crystal  space group  case  method  remark  result
initially bare Si(111), with adatoms and rest atoms (2×2), after adsorbing 10.4 Br per nm²  -  removal of one surface atom as SiBr2(g), 1.53 nm² cell  r2SCAN+rVV10  not checked against measurements; a rebuilt layer, which a real surface needn't reach; an upper bound  energy required for removal at the least strongly held site found, any ligands being taken from the surface 1.86 eV
Ta_4 adsorbed on pristine β-Si₃N₄(0001)  -  minimum-energy configuration found, non-reacted with the surface  rev-vdW-DF2  the same calculation in r2SCAN+rVV10 missed its lab check; an atom lies within the surface; rests on an intact structure that is metastable against reacting with the surface; a cluster fell apart in this method; the surface is metastable, as it has a lower form  E/atom above the bulk metal 0.58 eV; average binding energy per atom of the supported cluster, free-atom reference (positive = bound) 7.68 eV; E_frag (2 + 2 atoms, fragments adsorbed) 0.17 eV
amorphous In-Ga oxide (In:Ga = 2:1)  -  Ga atom (neighbours O at 1.83, 1.86, 1.87 and 1.89 Å; nearest metal Ga at 3.07 Å; 1.77 Å from the defect) at an O vacancy (charge +2; the missing O was bonded to 3 In and 1 Ga; nearest metals Ga at 1.8 Å, In at 2.1 Å, In at 2.1 Å, In at 2.6 Å and Ga at 3.8 Å)  LAK on r2SCAN geometries  such values missed their lab check; a learned potential made the glass; includes a lasting rearrangement of the glass  ⁷¹Ga quadrupolar coupling constant C_Q -17.8 MHz; electric-field-gradient (EFG) asymmetry η 0.84
the aqueous cleavage of the Si-O bond of Si(CH3)2(OH)-OSiH3 (a cluster model of a low-k organosilicate) by HF with HCl  -  3 further explicit waters, etchant at 1 mol/L, its parts already together, associative path  LC-ωPBE-D3(BJ)/SMD//B3LYP-D4  this method missed its lab check  free energy of the pre-reaction complex with respect to the isolated reactants at 25 °C 17.0 kJ/mol; G_rel of the Si–F bond-forming, H-transfer transition state TS1 (25 °C, zero at separated reactants) 65.0 kJ/mol; Gibbs energy change from the separated reactants to the first intermediate (adduct) at 25 °C 60.2 kJ/mol; ΔG(separated reactants → TS2) at 25 °C (H transfer) 64.3 kJ/mol; Gibbs free energy of the second intermediate (adduct) relative to the separated reactants at 25 °C 62.2 kJ/mol; Gibbs free energy change from the separated reactants to the product complex at 25 °C 5.8 kJ/mol
bare Mo(110)  -  Ta atom (bonded to 4 N, and to Mo of the surface) of intact adsorbed Ta(NtBu)(NEt2)3, coverage 0.65 per nm²  RPBE ΔSCF on r2SCAN+rVV10 geometries  not checked against measurements; less sure for a transition metal in a compound  core-level Ta 4f7/2 binding-energy shift (relative to Ta bonded to 4 N in gaseous Ta(NtBu)(NEt2)3, after adding the adsorbate-free surface's work function) -0.79 eV
amorphous Ga-Zn oxide (Ga:Zn = 1:5)  -  Zn atom (with a share of the trapped electrons; neighbours O at 1.98, 2.07 and 2.09 Å; nearest metal Zn at 2.54 Å; 1.74 Å from the defect) at an O vacancy (charge 0; the missing O was bonded to 4 Zn; nearest metals Zn at 1.3 Å, Zn at 1.7 Å, Zn at 1.8 Å, Zn at 2.9 Å and Zn at 3.5 Å)  r2SCAN meta-GGA  a learned potential made the glass  excess s-electron population in the atomic sphere over that of the same atom in the absence of the defect 0.06
gaseous Pt(OH)(Me-amd)  -  name: (N,N'-dimethylacetamidinato)(hydroxo)platinum  r2SCAN-D4//ωB97X-D3(BJ)  not checked against measurements  vertical ionization energy 7.39 eV; adiabatic ionization potential 7.09 eV; vertical electron affinity 0.18 eV; electron affinity (adiabatic, anion rearranged) 1.75 eV; vertical detachment energy of the isomerized anion 2.38 eV
short-circuited capacitor of monoclinic P21/c ZrO₂ (001) between O-terminated RuO₂(100) electrodes  -  8 cation planes thick, clamped to the polar phase's lattice, twofold axis a along the polar phase's long axis, rutile RuO2 strained to fit the film, abrupt single-domain model, at the wider of its two interfaces  r2SCAN+rVV10  not checked against measurements; an electrode reconstructed; the film reconstructed here  area-normalised count of contacts from film oxygen to electrode ruthenium 6.3 per nm²; minimum O(film)–Ru(electrode) interatomic distance d_min 1.88 angstrom; average O–Ru contact length (O in the film, Ru in the electrode) 1.99 angstrom; area-normalised count of contacts from film zirconium to electrode oxygen 10.0 per nm²; minimum Zr(film)–O(electrode) interatomic distance d_min 2.09 angstrom; average Zr–O contact length (Zr in the film, O in the electrode) 2.28 angstrom
α-Al2O3  R-3c  Mg on Al's site next to N on O's site, charge +2, C1 symmetry, local vibrational mode: the only one  r2SCAN meta-GGA  its lab check passed, but had no case like this; may lie within the host's longitudinal optical band  vibrational frequency in the harmonic approximation 907 cm⁻¹; harmonic frequency ω with nitrogen-15 substituted for the defect's nitrogen-14 atom 890 cm⁻¹; harmonic vibrational frequency with ¹⁸O substituted for ¹⁶O at an O site 1.49 Å from the defect N atom 895 cm⁻¹
α-cristobalite SiO₂(101) surface with 4.9 single silanol groups/nm²  -  reaction Zn-O-H* + SiH3(NiPr2) → Zn-O-SiH3* + HNiPr2 (next cycle's ligand exchange; following O-H* + ZnMe2 → O-ZnMe* + CH4 and then O-ZnMe* + H2O → O-Zn(OH)* + CH4; the grafted Zn is bonded to one O and one OH of the surface), in-plane supercell area of 1.63 nm²  transition-state theory on r2SCAN+rVV10  this method missed its lab check on barriers; a barrierless path may exist; a lower path may exist; the reference surface relaxed to a lower form  log10 surface reaction rate constant (s⁻¹, from the adsorbed state, 100 °C) 5.1; log10 surface reaction rate constant (s⁻¹, from the adsorbed state, 200 °C) 6.7; log10 surface reaction rate constant (s⁻¹, from the adsorbed state, 300 °C) 7.7; log10 surface reaction rate constant (s⁻¹, from the adsorbed state, 400 °C) 8.4
antipolar o-ZrO₂ (Pbca) with 3.12% of cation sites occupied by Ca and 3.12% by W  -  cell and ions relaxed to zero stress, single Zr₃₀CaWO₆₄ SQS cell  r2SCAN+rVV10  -  effective coordination number of O 3.4; average bond distance of O to its bonded neighbors 2.138 angstrom
an O vacancy near the interface of amorphous SiO2 on β-Ga2O3(-201)  -  1.7 Å into the β-Ga2O3 from interface 1, total charge +2, reaction: H in the O vacancy + H on a nearby anion → the vacancy + H2  r2SCAN + harmonic transition-state theory  one path at one site in one model; only H's modes are counted; no tunnelling; not checked against measurements  reverse-rate isotope ratio, H over D, at T = 125 °C 2.2; reverse-rate isotope ratio, H over D, at T = 400 °C 2.0
atomic nitrogen on the bare IrO₂(110) surface  -  coverage 0.83 per nm², reacted: NO (with O from the surface, on Ir)  rev-vdW-DF2  the same calculation in r2SCAN+rVV10 missed its lab check; the thin slab distorts; other products may be lower  energy change on reactive adsorption of the gas-phase molecule (negative if exothermic) -4.74 eV
initially bare Nb(110), after adsorbing 4.3 O per nm²  -  removal of one surface atom as NbO2(g), 0.92 nm² cell  r2SCAN+rVV10  not checked against measurements; an upper bound  energy required for removal at the least strongly held site found, any ligands being taken from the surface 9.62 eV
regular Si-Si bond near the SiO₂/Si(001) interface (model 2)  -  0.7 Å on the Si side of interface 1, site with 1 O and 3 Si bonded neighbours  HSE06 hybrid DFT  one site in one model  shortest distance across the site, Si-Si (charge state 0) 2.31 Å
P-4m2 GaAlAs₂ with 3.4×10²⁰ O atoms/cm³ occupying 1.56% of the As positions  -  ordered alloy, periodic array of neutral dopants, at the undoped r2SCAN lattice, site symmetry mm2, no spin-orbit coupling  r2SCAN meta-GGA  not checked against measurements; another form is close in energy, and other methods may prefer it  shift on doping of the fourth-lowest level into which the conduction band edge splits (majority spin) 0.202 eV; spectral weight of the fourth-lowest level into which the conduction band edge splits (majority spin) 9 %
hafnium(III) nitride  Fm3̄m, no. 225  Fe diffusing by the vacancy mechanism, N-substitutional, in a pair with V_N, rich limits at Δμi = 0 or zero vacancy formation energy, whichever is reached first, without other compounds  PBEsol on r2SCAN geometries  the same calculation in r2SCAN missed its lab check; diffusion in real samples may be far faster  Q with thermal equilibrium vacancies (Hf-rich limit) 2.64 eV; Q with thermal equilibrium vacancies (N-rich limit) 4.53 eV
amorphous 3:2:1 indium-gallium-zinc oxide  -  O atom (bonded to 2 In and 1 Zn; to 2 In and 2 Zn without the defect; 2.53 Å from the defect) at an O vacancy holding one H (charge +1; as H on metal; the missing O was bonded to 1 In, 1 Ga and 2 Zn; nearest metals Ga at 1.9 Å, Zn at 2.3 Å, In at 2.5 Å, Zn at 2.6 Å and Ga at 3.2 Å)  HSE06 on r2SCAN geometries  such values missed their lab check; a learned potential made the glass; includes a lasting rearrangement of the glass  NQCC C_Q for ¹⁷O 5.32 MHz
amorphous indium-zinc oxide (5:1 In:Zn)  -  In atom (bonded to 5 O; 3.89 Å from the defect) at an O vacancy (charge 0; the missing O was bonded to 3 In; nearest metals In at 1.7 Å, In at 1.8 Å, In at 2.1 Å, In at 3.5 Å and In at 3.8 Å)  r2SCAN meta-GGA  not checked against measurements; a learned potential made the glass; it may ionize in a larger cell; with the core hole its sign may differ  In 1s binding energy shift in the initial-state approximation, relative to the In mean in the pristine film 0.08 eV; initial-state In 1s core-level binding energy shift relative to the same atom in the defect-free structure -0.14 eV
methylated silica glass (SiCOH) with three Si atoms per methyl group (simulation cell Si₃₀C₁₀O₅₅H₃₀)  -  one NH3 molecule, at the bottleneck of one simulation cell, centered 1.11 Å from the nearest atom of the unperturbed glass, shortest guest–host contact H···H 2.08 Å  r2SCAN+rVV10  the glass is a bond-switching model; a lower path may be missing; the top is approximate, as no saddle converged  length of the jump through the saddle point 2.5 angstrom; largest shift in position of a glass atom from before to after the hop 1.9 angstrom; single-hop migration barrier from the shallower site (coarser settings) 0.01 eV; ΔE‡ for that one hop from the deeper to the shallower site (coarser settings) 0.55 eV
4H-carborundum  -  nearest-neighbor Si_C–Mg_Si pair, 4H polytype, charge +3, spin 1/2, on the quasi-cubic site of C and the quasi-cubic site of Si, about Cs symmetry, nucleus: Mg with 3 C at 2.15 to 2.52 Å and 3 Si at 2.37 to 2.39 Å, part of the defect, 2.37 Å from the atom with the most spin  r2SCAN on HSE06 geometries  -  net spin within the atom's Voronoi cell 0.132 electrons
step cyclo[CH(CH₃)CH₂CH₂CH₂CH₂]* → cyclo[C(CH₃)CH₂CH₂CH₂CH₂]* + H* on silicon-terminated HfSi(210) (axes b < c < a)  -  -  rev-vdW-DF2  this method missed its lab check  transition-state energy relative to the adsorbed reactant 1.02 eV; ETS − E(gas-phase reactant) 0.36 eV
planar-constrained hexagonal h-AlN with 25% of the cations replaced by Zn and 25% by Ge  -  cell and ions relaxed to zero stress, single Al₂₄Zn₁₂Ge₁₂N₄₈ SQS cell  HSE06 on r2SCAN+rVV10 geometries  not checked against measurements  valence band edge relative to the wurtzite VBM, with levels aligned at the anions 0.47 eV; CBM relative to wurtzite CBM (aligned at the anions) -0.33 eV
atomic chlorine adsorbed on Al-terminated Ni₂Al₃(101̄1)  -  -  rev-vdW-DF2  this method missed its lab check on binding energies  harmonic-oscillator adsorption free energy at 10 Pa, 200 °C -3.37 eV; harmonic-oscillator adsorption free energy at 10 Pa, 300 °C -3.17 eV; harmonic-oscillator adsorption free energy at 10 Pa, 400 °C -2.97 eV
bixbyite diindium trioxide  -  Rh_In center, charge +2, spin 1, on the In site with 6 O at a mean 2.18 Å, about Ci symmetry, nucleus: O with 1 Rh at 2.02 Å and 3 In at 2.22 to 2.28 Å, 2.02 Å from the atom with the most spin, mean of 2 alike  PBEsol on HSE06 geometries  -  isotropic hyperfine interaction with the oxygen-17 nucleus -0.49 MHz; axial component of the ¹⁷O hyperfine tensor, (A∥ − A_iso)/2 -2.38 MHz; oxygen-17 quadrupole coupling constant (QCC) -4.68 MHz; net spin within the atom's Voronoi cell 0.021 electrons
a free-standing (101) film of 8 cation layers cut from polar orthorhombic (Pca21) ZrO2  -  polar axis c, with 3 × (O added as a peroxide) on each face per 37 Å² cell  r2SCAN+rVV10  not checked against measurements; the bare film is only metastable  IP − IP_bare (each from the bulk valence band edge and averaged over both faces) 1.26 eV
pristine ruthenium (0001) substrate  -  surface Ru atom (bonded to 9 Ru, and to 2 C and Hf of the adsorbate; 0.1 Å above the adsorbate-free surface's top heavy atom) beside intact adsorbed HfCp2Me2, surface coverage 0.99 nm⁻²  RPBE ΔSCF on r2SCAN+rVV10 geometries  its lab check passed, but had no case like this; partly dissociated, with a bond stretched by over 18%  binding energy of the Ru 3d5/2 photoemission line (zero at the Fermi level, calibrated using one measured line) 279.75 eV; Ru 3d5/2 BE shift from the substrate signal -0.24 eV
ZrCl₃(PH₃) + Cl⁻ channel of DEA to gaseous ZrCl₄(PH₃)  -  -  CCSD(T)//ωB97X-D3(BJ)  not checked against measurements  Eth (thermochemical, 0 K) 1.20 eV
6-cation-layer free-standing (0001) slab of hexagonal wurtzite AlN (P63mc)  -  2×2 cell, with 1 × (Cl⁻ added on the positive face and H⁺ added on the negative face) per 33 Å² cell, faces named by its polarization as cut  one-shot HSE06 on r2SCAN+rVV10 orbitals and geometries  not checked against measurements; the film left that phase as it relaxed, and what it became depends on the search  surface excess energy per unit area relative to the parent crystal and gaseous HCl at 0 K, averaged over both sides 1.531 J/m^2; E − E(bulk P63mc wurtzite + free HCl) at 0 K 265.3 meV per cation
aluminum at the coincidence-lattice interface of iridium (111) with the (0001) face of β-phase Si₃N₄  -  one solute atom per 1.60 nm², with Si₃N₄ strained 3.2% and 3.2% to fit a 25:3 surface-cell match at 30° rotation  r2SCAN meta-GGA  not checked against measurements; an idealized interface, with no sites tried inside the Si3N4; the fracture surfaces are metastable; includes a transfer of charge that parted faces wouldn't have  surface segregation energy, substitutional solute in bulk Ir to the Si₃N₄ fracture surface, negative if bound 0.41 eV
Cu on Si's site near the interface of pseudomorphic Si0.75Ge0.25 on Si(001)  -  2.0 Å into the Si0.75Ge0.25 from interface 1, at a site bonded to 4 Si  HSE06 hybrid DFT  one site in one model  optical (vertical) defect level for charge 0 → -1, referenced to the valence band edge of Si₀.₇₅Ge₀.₂₅ 0.31 eV; E_relax after vertical transition (0 → -1) 0.10 eV; total mass-weighted displacement, 0/-1 1.9 amu^½ Å
pyridine adsorbed on Pt(111), with a quarter layer of O in fcc hollows (2×2)  -  coverage 0.94 per nm², reacted: split into C5H4N (on O and Pt) and H (on Pt), 1 C-H bond opened  r2SCAN+rVV10  not checked against measurements; other products may be lower  energy change on reactive adsorption of the gas-phase molecule (negative if exothermic) -2.31 eV